Simulation summary

compound	case	theory	remark	result
(010) β-Ga2O3 hydroxylated to 5.8 bridging and 5.8 terminal OH/nm²	C atom (in C2H5Ga; bonded to 2 H, C and Ga) of the adsorbed product of the step O-H* + O-GaEt2* → (O)2GaEt* + C2H6 (earlier: GaEt3 binds at O-H and loses Et as C2H6), coverage 0.73 per nm²	r²SCAN ΔSCF on r²SCAN+rVV10 geometries	not checked against measurements; the product may have lower forms	core-level C 1s binding-energy shift (relative to C bonded to 2 H, C and Ga in gaseous GaEt3) -0.90 eV; initial-state part of the C 1s shift (relative to C bonded to 2 H, C and Ga in gaseous GaEt3) -0.06 eV; final-state (screening) part of the C 1s shift (relative to C bonded to 2 H, C and Ga in gaseous GaEt3) -0.84 eV
clean Ir(111) surface	C atom (in C14H17Ru; bonded to H, 2 C and Ru, and to Ir of the surface) of the adsorbed product of the step Ru(EtCp)2 → C14H17Ru* + H* (Ru(EtCp)2 dissociates at a C-H bond of an ethyl's CH3), coverage 0.98 per nm²	RPBE ΔSCF on r²SCAN+rVV10 geometries	not checked against measurements; the product may have lower forms	core-level C 1s binding-energy shift (relative to C bonded to H, 2 C and Ru in gaseous Ru(EtCp)2, the lower in binding energy of 2 such, after adding the adsorbate-free surface's work function) 0.21 eV
α-cristobalite SiO2(101) with 4.9 single silanols per nm²	C atom (in C5H12CuNO; bonded to H, O and 2 C) of the adsorbed product of the step O-H* + Cu(dmap)2 → O-Cu(dmap)* + Hdmap (dmap = 1-dimethylamino-2-propoxo), coverage 0.61 per nm²	PBEsol ΔSCF on r²SCAN+rVV10 geometries	not checked against measurements; the product may have lower forms	core-level C 1s binding-energy shift (relative to C bonded to 4 H in gaseous CH4) 1.61 eV
pristine β-Si3N4(0001)	C atom (bonded to H, O and 2 C) of intact adsorbed AlMe2(OiPr), coverage 0.67 per nm²	PBEsol ΔSCF on r²SCAN+rVV10 geometries	not checked against measurements; the surface is metastable, as it has a lower form; at best metastable, as a reacted form is lower	core-level C 1s binding-energy shift (relative to C bonded to H, O and 2 C in gaseous AlMe2(OiPr)) 0.83 eV
bare, unpassivated (001) surface of the monoclinic polymorph of ZrO2	C atom (in C5H7O2; bonded to O and 2 C; one of 2 alike) of reacted acetylacetone (enol) (split into C5H7O2 (on Zr) and H (on O)), coverage 0.93 per nm²	PBEsol ΔSCF on r²SCAN+rVV10 geometries	not checked against measurements; the surface is metastable, as it has a lower form; other products may be lower; less sure, as electrons probably drifted into a level that the hole pulls down	core-level C 1s binding-energy shift (relative to C bonded to O and 2 C in gaseous Hacac, C-O 1.25 Å, C-C 1.43 to 1.50 Å) 0.00 eV
clean W(110) surface	C atom (bonded to 3 H and Al) of intact adsorbed AlMe2(OiPr), coverage 0.88 per nm²	RPBE ΔSCF on r²SCAN+rVV10 geometries	not checked against measurements; at best metastable, as a reacted form is lower	core-level C 1s binding-energy shift (relative to C bonded to 3 H and Al in gaseous AlMe2(OiPr), after adding the adsorbate-free surface's work function) -1.39 eV
clean p(2×2)-reconstructed Si0.5Ge0.5(100) surface with asymmetric dimers	C atom (in C8H13Pt; bonded to H and 2 C; C-C 1.37 to 1.42 Å) of reacted Pt(MeCp)Me3 (split into C8H13Pt (on Ge and Si) and CH3 (on Si)), coverage 0.82 per nm²	PBEsol ΔSCF on r²SCAN+rVV10 geometries	not checked against measurements; one random arrangement of the alloy; other products may be lower; less sure, as electrons probably drifted into a level that the hole pulls down	core-level C 1s binding-energy shift (relative to C bonded to H, 2 C and Pt in gaseous Pt(MeCp)Me3, C-C 1.43 Å, C-Pt 2.33 Å) -0.82 eV
clean Cu(111) surface	C atom (in a molecule with no bond to the surface; bonded to 3 H and C; one of 3 alike) of intact adsorbed NEt3, coverage 1.14 per nm²	r²SCAN ΔSCF on r²SCAN+rVV10 geometries	not checked against measurements; the hole is probably overscreened in this small cell; a charge-transfer final state, so the main line may lie higher	core-level C 1s binding-energy shift (relative to C bonded to 3 H and C in gaseous NEt3, after adding the adsorbate-free surface's work function) -0.59 eV; final-state (screening) part of the C 1s shift (relative to C bonded to 3 H and C in gaseous NEt3, after adding the adsorbate-free surface's work function) -1.86 eV
hydroxylated monoclinic HfO2(-111), with 2.3 terminal OH and 2.3 bridging OH per nm²	C atom (in C3H7AlO; bonded to H, O and 2 C) of the adsorbed product of the step O-H* + O-AlMe(OiPr)* → (O)2Al(OiPr)* + CH4 (earlier: AlMe2(OiPr) monomer binds at O-H and loses Me as CH4), coverage 0.76 per nm²	r²SCAN ΔSCF on r²SCAN+rVV10 geometries	not checked against measurements; the product may have lower forms	core-level C 1s binding-energy shift (relative to C bonded to H, O and 2 C in gaseous AlMe2(OiPr)) -0.42 eV; initial-state part of the C 1s shift (relative to C bonded to H, O and 2 C in gaseous AlMe2(OiPr)) 0.66 eV; final-state (screening) part of the C 1s shift (relative to C bonded to H, O and 2 C in gaseous AlMe2(OiPr)) -1.08 eV
clean Rh(111) surface	C atom (bonded to 3 H and Si) of intact adsorbed SiMeCl3, coverage 1.01 per nm²	r²SCAN ΔSCF on r²SCAN+rVV10 geometries	not checked against measurements; at best metastable, as a reacted form is lower	core-level C 1s binding-energy shift (relative to C bonded to 3 H and Si in gaseous SiMeCl3, after adding the adsorbate-free surface's work function) -1.14 eV; initial-state part of the C 1s shift (relative to C bonded to 3 H and Si in gaseous SiMeCl3, after adding the adsorbate-free surface's work function) 0.92 eV; final-state (screening) part of the C 1s shift (relative to C bonded to 3 H and Si in gaseous SiMeCl3, after adding the adsorbate-free surface's work function) -2.06 eV
pristine (1-102) facet of α-phase Al2O3	C atom (bonded to H and 2 C) of intact adsorbed acetylacetone (enol), coverage 0.82 per nm²	r²SCAN ΔSCF on r²SCAN+rVV10 geometries	not checked against measurements; at best metastable, as a reacted form is lower	core-level C 1s binding-energy shift (relative to C bonded to H and 2 C in gaseous Hacac) 0.72 eV; initial-state part of the C 1s shift (relative to C bonded to H and 2 C in gaseous Hacac) 1.72 eV; final-state (screening) part of the C 1s shift (relative to C bonded to H and 2 C in gaseous Hacac) -1.00 eV
SiO2/4H-SiC(11-20) stack	C atom (bonded to 3 Si at 1.78 to 1.79 Å; 2.1 Å from the defect's centre; 3.5 Å into the 4H-SiC from the interface) at a Si vacancy (charge -3; spin moment 1 μB; 5.3 Å into the 4H-SiC from the interface) in a stack	PBEsol ΔSCF on HSE06 geometries	atoms' shifts narrowly missed their lab check; one small model of the interface; the mean of any spin-split line	core-level C 1s binding-energy shift (relative to the same atom without the defect) -2.88 eV
bixbyite In2O3 exposing an adsorbate-free (111) plane	C atom (bonded to 3 H and C; 2.3 Å above the adsorbate-free surface's top heavy atom; one of 3 alike) of intact adsorbed Hf(NEtMe)4, coverage 0.56 per nm²	r²SCAN ΔSCF on r²SCAN+rVV10 geometries	not checked against measurements	core-level C 1s binding-energy shift (relative to C bonded to 3 H and C in gaseous Hf(NEtMe)4) -0.23 eV; initial-state part of the C 1s shift (relative to C bonded to 3 H and C in gaseous Hf(NEtMe)4) 0.85 eV; final-state (screening) part of the C 1s shift (relative to C bonded to 3 H and C in gaseous Hf(NEtMe)4) -1.08 eV
fluorinated bixbyite Y2O3(111) at a bridging F coverage of 3.1 nm⁻²	C atom (in C5HF6O2; bonded to H and 2 C) of reacted hexafluoroacetylacetone (enol) (split into C5HF6O2 (on Y) and H (on O)), coverage 0.52 per nm²	r²SCAN ΔSCF on r²SCAN+rVV10 geometries	not checked against measurements; other products may be lower; less sure, as electrons probably drifted into a level that the hole pulls down	core-level C 1s binding-energy shift (relative to C bonded to H and 2 C in gaseous Hhfac) -1.85 eV; final-state (screening) part of the C 1s shift (relative to C bonded to H and 2 C in gaseous Hhfac) -1.21 eV
bare (10-10) face of AlN	C atom (in C2H6N; bonded to 2 H and N, and to N of the surface) of reacted Sn(NMe2)4 (split into C4H12N2Sn (on Al and N), C2H6N (on Al and N) and C2H6N (on Al)), coverage 0.59 per nm²	HSE06 ΔSCF on r²SCAN+rVV10 geometries	not checked against measurements; other products may be lower	core-level C 1s binding-energy shift (relative to C bonded to 3 H and N in gaseous Sn(NMe2)4) 0.78 eV
Si(100)-(2×1):H with H–Si–Si–H dimers	C atom (in C8H18N2Ni; bonded to 3 H and C; C-C 1.52 Å; one of 4 alike) of the adsorbed product of the step Si-H* + Ni(iPr-amd)2 → Si-Ni(iPr-amd)* + HiPr-amd (iPr-amd = N,N'-diisopropylacetamidinato), coverage 0.85 per nm²	r²SCAN ΔSCF on r²SCAN+rVV10 geometries	not checked against measurements; the product may have lower forms	core-level C 1s binding-energy shift (relative to C bonded to 4 H in gaseous CH4) -1.30 eV; initial-state part of the C 1s shift (relative to C bonded to 4 H in gaseous CH4) 0.75 eV; final-state (screening) part of the C 1s shift (relative to C bonded to 4 H in gaseous CH4) -2.05 eV